ZrCp(NMe2)3 adsorbed on dried amorphous SiO2, with strained, exposed Si and 1.4 free OH per nm² (intact molecule, surface coverage 0.69 nm^-2) was studied in r2SCAN+rVV10 (remark: partly dissociated, with a bond stretched by over 18%; one small patch, and a learned potential made the glass; the surface is metastable, as it has a lower form; at best metastable, as a reacted form is lower in r2SCAN+rVV10), where its shortest bond from adsorbate Zr to surface O equals 2.07 Å, its shortest bond from adsorbate N to surface Si equals 1.85 Å, its largest change in Zr-N bond length on adsorption equals 0.461 Å, its largest change in Zr-C bond length on adsorption equals -0.050 Å and its largest change in C-N bond length on adsorption equals 0.041 Å.